Simulation summary

An O atom (bonded to 1 In and 2 Ga; 2.95 Å from the defect) at an O vacancy holding one H (charge -1; as H on metal; the missing O was bonded to 3 Ga; nearest metals Ga at 1.8 Å, Ga at 1.8 Å, Ga at 2.0 Å, Ga at 3.3 Å and Ga at 3.6 Å) in amorphous In-Ga mixed oxide with a molar In-to-Ga ratio of 1:5 was studied in r²SCAN (remark: not checked against measurements; a learned potential made the glass; metals trap two of the electrons, and in HSE06 such forms are almost never as stable as charge +1; without the cell's charged background, about 0.2 eV higher per unit of positive charge; with the core hole its sign may differ), where its O 1s XPS binding energy shift (initial-state approximation) referenced to the mean of all O sites in the defect-free film equals -0.18 eV and its O 1s binding energy shift without final-state effects, relative to the same atom in the absence of the defect equals -0.10 eV.
Within r²SCAN, an O atom (bonded to 2 In and 2 Zn; 2.95 Å from the defect) at interstitial H (charge -1; as H on metal; nearest metals Zn at 1.6 Å, In at 2.2 Å, Zn at 2.4 Å, Zn at 3.1 Å and In at 3.3 Å) in amorphous In-Zn mixed oxide with a molar In-to-Zn ratio of 1:2 (remark: not checked against measurements; a learned potential made the glass; usually not the lowest form at this charge; without the cell's charged background, about 0.2 eV higher per unit of positive charge; with the core hole its sign may differ) is found to have an O 1s XPS binding energy shift (initial-state approximation) referenced to the mean of all O sites in the defect-free film of 0.31 eV and an O 1s binding energy shift without final-state effects, relative to the same atom in the absence of the defect of -0.03 eV.
An O atom (bonded to 2 In and 2 Zn; 2.49 Å from the defect) at an O vacancy holding one H (charge -1; as H on metal; the missing O was bonded to 1 In and 2 Ga; nearest metals Ga at 1.7 Å, Ga at 1.8 Å, In at 2.4 Å, Zn at 2.8 Å and Zn at 3.2 Å) in amorphous InGaZnO4 was studied in r²SCAN (remark: not checked against measurements; a learned potential made the glass; metals trap two of the electrons, and in HSE06 such forms are almost never as stable as charge +1; without the cell's charged background, about 0.2 eV higher per unit of positive charge; with the core hole its sign may differ), where its O 1s XPS binding energy shift (initial-state approximation) referenced to the mean of all O sites in the defect-free film equals -0.09 eV and its O 1s binding energy shift without final-state effects, relative to the same atom in the absence of the defect equals -0.17 eV.